[r2SCAN+rVV10] ZrO2 + 12.5 at.% Lu + 12.5 at.% Nb (cation basis), orthorhombic Pbca, antipolar, unstressed, disorder represented by a single Zr24Lu4Nb4O64 quasirandom cell: mean Bader charge on Lu atoms = 2.22 e, mean Bader charge on Zr atoms = 2.69 e, mean Bader charge on Nb atoms = 2.88 e, mean Bader charge on O atoms = -1.33 e
[r2SCAN+rVV10] polar orthorhombic (Pca21) HfO2 with Lu on 18.8% of the cation sites and compensating vacancies on 4.69% of the O sites, unstressed, disorder represented by a single Hf26Lu6O61 quasirandom cell (remark: the polar phase is strongly distorted; a more distorted form of the stress-free polar phase is lower): mean Bader charge on Lu atoms = 2.22 e, mean Bader charge on Hf atoms = 2.72 e, mean Bader charge on O atoms = -1.38 e
[r2SCAN+rVV10] Lu-doped, O-deficient tetragonal Hf0.5Zr0.5O2 (P42/nmc) with Lu on 6.25% of cation sites and compensating vacancies on 1.56% of O sites, lattice-matched to the polar phase's (111) plane under +2% biaxial strain, own minimum-energy orientation, cation disorder from a single Hf15Zr15Lu2O63 SQS (remark: the tetragonal cell is distorted, and is tetragonal only on average): mean Bader charge on Lu atoms = 2.23 e, mean Bader charge on Hf atoms = 2.73 e, mean Bader charge on Zr atoms = 2.69 e, mean Bader charge on O atoms = -1.36 e
[r2SCAN+rVV10] Hf0.5Zr0.5O2 + 6.25 at.% Lu + 6.25 at.% Ta (cation basis), orthorhombic Pbca, antipolar, unstressed, disorder represented by a single Hf14Zr14Lu2Ta2O64 quasirandom cell: mean Bader charge on Lu atoms = 2.22 e, mean Bader charge on Hf atoms = 2.73 e, mean Bader charge on Zr atoms = 2.69 e, mean Bader charge on Ta atoms = 3.04 e, mean Bader charge on O atoms = -1.35 e
[r2SCAN+rVV10] Lu-doped, O-deficient tetragonal ZrO2 (P42/nmc) with Lu on 6.25% of cation sites and compensating vacancies on 1.56% of O sites, lattice-matched to the polar phase's (001) plane under 0% biaxial strain, own minimum-energy orientation, cation disorder from a single Zr30Lu2O63 SQS: mean Bader charge on Lu atoms = 2.24 e, mean Bader charge on Zr atoms = 2.69 e, mean Bader charge on O atoms = -1.35 e
[r2SCAN+rVV10] tetragonal (P42/nmc) HfO2 with Lu on 3.12% of the cation sites and Ta on 3.12% of the cation sites, stress-free, one quasi-random Hf30LuTaO64 cell: mean Bader charge on Lu atoms = 2.23 e, mean Bader charge on Hf atoms = 2.74 e, mean Bader charge on Ta atoms = 3.01 e, mean Bader charge on O atoms = -1.37 e
[r2SCAN+rVV10] HfO2 + 6.25 at.% Lu + 6.25 at.% Ta (cation basis), orthorhombic Pbca, antipolar, unstressed, disorder represented by a single Hf28Lu2Ta2O64 quasirandom cell: mean Bader charge on Lu atoms = 2.22 e, mean Bader charge on Hf atoms = 2.73 e, mean Bader charge on Ta atoms = 3.05 e, mean Bader charge on O atoms = -1.36 e